At the DFT (LDA) level, MgIn2 (I4/mmm) (+4.5% uniaxial strain along [110], other dimensions held) shows a density of electronic states g(E) within roughly 0.2 eV on either side of the Fermi level of 0.436 states/eV per atom, a mean magnitude of the group velocity on the Fermi surface of 11.17 10⁵ m/s, a strain-induced change in total energy of 6.430 meV atom⁻¹ and a longitudinal stress in uniaxial tension (+) or compression (−) of 2.362 GPa. At the RPA@r²SCAN level, trigonal Ti6In2N (P-3m1) shows a ΔHf of -0.59 eV/atom. At the HSEsol level, triclinic C7H7N5O2S (P-1) (under an applied pressure of 6 GPa) shows a theoretical Eg^dir of 4.359 eV. According to optPBE-vdW, Hf3Co3Cu4 (P3m1) (on the lattice of Ti3Co3Cu4) has a net magnetic moment μ of 0.45 μB/atom.